{"formula": "Ga2V4O13", "sg": "C2/m", "xc": "r²SCAN+U", "bulk modulus [GPa]": 142}
{"formula": "NaLa3O4", "sg": "Pm-3m", "xc": "DFT (r2SCAN)", "bulk modulus [GPa]": 124}
{"formula": "RbNaMgCl4", "sg": "Pmc21", "xc": "DFT (r2SCAN)", "bulk modulus [GPa]": 27}
{"formula": "Cs3Ag", "sg": "P63/mcm", "xc": "DFT (r2SCAN)", "bulk modulus [GPa]": 2}
{"formula": "perovskite YTiO3", "sg": "Pnma", "experiment": "bulk modulus = 163 GPa (GdFeO3-type perovskite, isothermal, from high-pressure compression)", "xc": "r²SCAN+U", "bulk modulus [GPa]": 188}
{"formula": "Sb4As2Te3", "sg": "P-3m1", "xc": "r²SCAN+rVV10", "bulk modulus [GPa]": 41}
{"formula": "Ag7Co7Au6Rh6O26", "sg": "R-3", "xc": "r²SCAN+U", "bulk modulus [GPa]": 184}
{"formula": "Ba2MgTaO6", "sg": "Fm-3m", "xc": "r²SCAN+rVV10", "bulk modulus [GPa]": 132}
{"formula": "trirutile Ta2VO6", "xc": "DFT (r2SCAN)", "bulk modulus [GPa]": 209}
{"formula": "LiRh2As", "sg": "Fm-3m", "xc": "DFT (r2SCAN)", "bulk modulus [GPa]": 183}
{"formula": "MgZnSi2P4", "sg": "P2221", "xc": "r²SCAN+rVV10", "bulk modulus [GPa]": 87}
{"formula": "CaTiVCo2Sb3", "sg": "P3m1", "xc": "DFT (r2SCAN)", "bulk modulus [GPa]": 97}
{"formula": "YNb3O6", "sg": "P6322", "xc": "DFT (r2SCAN)", "bulk modulus [GPa]": 176}
{"formula": "CsClF2", "sg": "R-3m", "xc": "DFT (r2SCAN)", "bulk modulus [GPa]": 21}
{"formula": "V2SnC MAX phase", "xc": "DFT (r2SCAN)", "bulk modulus [GPa]": 138}
{"formula": "Ba3WO6", "sg": "P21/c", "xc": "r²SCAN+U", "bulk modulus [GPa]": 93}
{"formula": "Pd4Au4Sb", "sg": "I4/mmm", "xc": "DFT (PBEsol)", "bulk modulus [GPa]": 176}
{"formula": "RaVO3", "sg": "P63/mmc", "xc": "DFT (r2SCAN)", "bulk modulus [GPa]": 132}
{"formula": "MgSc3Ti9N14", "sg": "R3", "xc": "DFT (r2SCAN)", "bulk modulus [GPa]": 245}
{"formula": "KBe2Bi2", "sg": "I4/mmm", "xc": "DFT (r2SCAN)", "bulk modulus [GPa]": 31}
{"formula": "Ba6CoSc2Ta3O18", "sg": "R-3m", "xc": "r²SCAN+rVV10", "bulk modulus [GPa]": 145}
{"formula": "Hf2BN", "sg": "Cmcm", "xc": "DFT (r2SCAN)", "bulk modulus [GPa]": 231}
{"formula": "BaSbI", "sg": "P21/m", "xc": "r²SCAN+rVV10", "bulk modulus [GPa]": 31}
{"formula": "KBa2Sb2O7", "sg": "I4/mmm", "xc": "DFT (r2SCAN)", "bulk modulus [GPa]": 115}
{"formula": "double perovskite Ba2MnWO6", "xc": "r²SCAN+U", "bulk modulus [GPa]": 135}
{"formula": "MnNi4Ga2Al", "sg": "R-3m", "xc": "DFT (r2SCAN)", "bulk modulus [GPa]": 171}
{"formula": "TiNi4Be8", "sg": "I4/mmm", "xc": "DFT (r2SCAN)", "bulk modulus [GPa]": 165}
{"formula": "InAs", "sg": "Pa-3", "experiment": "InAs (4-coordinated, F-43m): bulk modulus = 59.2 GPa", "xc": "r²SCAN+rVV10", "bulk modulus [GPa]": 59}
{"formula": "Ba4Pd3Si16As4", "sg": "P-43n", "xc": "DFT (r2SCAN)", "bulk modulus [GPa]": 80}
{"formula": "delafossite CuInO2", "sg": "R-3m", "xc": "r²SCAN+rVV10", "bulk modulus [GPa]": 144}
{"formula": "BaThN4", "sg": "C2", "xc": "DFT (PBEsol)", "bulk modulus [GPa]": 105}
{"formula": "Lu2SeS2", "sg": "Immm", "xc": "r²SCAN+rVV10", "bulk modulus [GPa]": 59}